* DyRu₂Si₂ (space group I4/mmm), dilute substitutional B impurity at the Si site: DFT (r2SCAN) enthalpy of dissolution per solute atom at saturation 0.53 eV, volume change -4.6 Å³ per solute atom
* FePd2 (space group I4/mmm), dilute Si solute: DFT (r2SCAN) (remark: it replaces Fe) enthalpy of dissolution per solute atom at saturation 0.44 eV, volume change 0.1 Å³ per solute atom
* C49 HfSi2 (space group Cmcm), dilute Sb solute: DFT (r2SCAN) (remark: it replaces Si) enthalpy of dissolution per solute atom at saturation 1.19 eV, volume change 10.1 Å³ per solute atom
* Cu₃Al (space group Pmmn), Sr at infinite dilution: DFT (r2SCAN) (remark: it replaces Al) enthalpy of dissolution per solute atom at saturation 3.21 eV, volume change 19.5 Å³ per solute atom
* Zr₃Se (space group Pnma), Si at infinite dilution: DFT (r2SCAN) (remark: it replaces Se) enthalpy of dissolution per solute atom at saturation 0.14 eV, volume change 0.4 Å³ per solute atom
* IrO2 (space group P42/mnm), dilute Te solute: DFT (r2SCAN) (remark: it replaces Ir) enthalpy of dissolution per solute atom at saturation 1.32 eV, volume change 4.6 Å³ per solute atom
* L10 MnPd (space group P4/mmm), dilute Sn solute: DFT (r2SCAN) (remark: it replaces Mn) enthalpy of dissolution per solute atom at saturation 0.75 eV, volume change 7.7 Å³ per solute atom
* Bi₂Ir₂O₇ (space group Fd3̄m), Si at infinite dilution: DFT (r2SCAN) (remark: it replaces Bi) enthalpy of dissolution per solute atom at saturation 0.88 eV, volume change -3.1 Å³ per solute atom